Calculated properties

PET-OMat-S+D3(BJ) (machine-learned potential) predicts that tetragonal lithium gallium disulfide (LiGaS$_2$) [I$\bar{4}$2d] has a formation energy of -1.14 eV per atom.
r2SCAN gives tetragonal ScYAs$_2$O$_8$ [I$\bar{4}$m2] a formation energy of -2.54 eV per atom.
r²SCAN+D3(BJ)-ATM gives monoclinic HfBaAs$_2$O$_8$ [C2/m] a formation energy of -2.44 eV per atom.
HSE06 gives Ag2CdGeS2Te2 [Fmm2] a formation energy of -0.32 eV per atom.